Calculated properties

We ran r2SCAN on tetragonal Zn3P2S8 (space group P-4n2, No. 118) and found that its ordinary refractive index is 2.270 and its refractive index nc (E ∥ c) is 2.309.
When monoclinic Pb2TiO(SeO3)2ClF (space group P21, No. 4) is calculated with r2SCAN, the refractive index n for polarisation along θ = 60° from z, φ = 180° from x is 1.957, the refractive index n for polarisation along θ = 30° from z, φ = 0° from x is 2.061 and the refractive index for light polarized along the b axis is 2.164.